| Formula | Symmetry | Functional | Remark | Result |
|---|---|---|---|---|
| orthorhombic ZnHf3O | Cmcm | DFT (r2SCAN) | metallic, and in good metals electrons carry most of the heat | electronic thermal conductivity by Wiedemann Franz at 300 K 16.00 W/(m K); Debye mean of the sound speeds 2.91 km/s; highest sound speed in any direction 5.13 km/s; lowest sound speed in any direction 2.21 km/s; acoustic impedance of a polycrystal 59.5 MRayl; least lattice thermal conductivity at 300 K by Cahill's model 0.80 W/(m K) |
| Cr3Si-type trimolybdenum silicide | - | DFT (r2SCAN) | metallic, and in good metals electrons carry most of the heat | electronic thermal conductivity by Wiedemann Franz at 300 K 56.00 W/(m K); Debye mean of the sound speeds 4.38 km/s; highest sound speed in any direction 7.44 km/s; lowest sound speed in any direction 3.66 km/s; acoustic impedance of a polycrystal 63.8 MRayl; least lattice thermal conductivity at 300 K by Cahill's model 1.15 W/(m K) |
| orthorhombic Al4CoLa | Pmma | DFT (r2SCAN) | metallic, and in good metals electrons carry most of the heat | electronic thermal conductivity by Wiedemann Franz at 300 K 12.00 W/(m K); Debye mean of the sound speeds 4.10 km/s; highest sound speed in any direction 6.78 km/s; lowest sound speed in any direction 3.24 km/s; acoustic impedance of a polycrystal 28.8 MRayl; least lattice thermal conductivity at 300 K by Cahill's model 0.96 W/(m K) |
| tetragonal Au2Sc | I4/mmm | r2SCAN+rVV10 | metallic, and in good metals electrons carry most of the heat | electronic thermal conductivity by Wiedemann Franz at 300 K (r2SCAN) 73.00 W/(m K); Debye mean of the sound speeds 2.22 km/s; highest sound speed in any direction 4.36 km/s; lowest sound speed in any direction 1.26 km/s; acoustic impedance of a polycrystal 53.5 MRayl; least lattice thermal conductivity at 300 K by Cahill's model 0.61 W/(m K) |